Crystal & Space group & Case & Functional & Result & experimental value \\
\hline
monoclinic ZrO2 & P21/c & (010) surface, 10.4 Å film & DFT (PBE) & electron affinity 1.65 eV & ZrO2 (phase not stated): electron affinity = 2.4 eV \\
CaTaFe4 & F-43m, #216 & point defect Hf_Ta, substituted fraction x = 1/4 & DFT-LDA & density of states within about 0.4 eV of the Fermi energy 0.980 states/eV per atom; spin polarization around the Fermi energy -5.89 %; net spin magnetization integrated over the cell 20.53 μB; largest atomic spin magnetic moment 1.482 μB & - \\
Hf2ReZn & Fm-3m, #225 & - & PET-OMAD-S (machine-learned potential) & atomic volume 17.3 Å³/atom & - \\
ZrMoS4 & Pmma, #51 & point defect v_Zr^0, 24-atom supercell & PBE+D3(BJ) & mean radial shift ⟨Δr⟩ of the defect's first neighbours (negative if inward) -0.118 angstrom; maximum host-atom displacement 0.604 angstrom & - \\